Q: What does HSE06 hybrid DFT give for the (110) surface of Pt2PdCu3 (space group P4/mmm) (7.7 Å film)?
A: The calculated E_gap is 0.0 eV.

Task: estimate the HSE06 hybrid DFT result for Ta3Mo2 (space group I4/mmm, #139).
Answer: calculated E_gap 0.0 eV

Task: estimate the HSEsol result for a (110)-oriented Mo4Cr5 surface (space group I4/mmm, #139) (film thickness 6.3 Å).
Answer: calculated E_gap 0.0 eV

Task: estimate the HSE06 hybrid DFT result for a (110)-oriented VW2Si6 surface (space group I4/mmm, #139) (film thickness 4.5 Å).
Answer: calculated E_gap 0.0 eV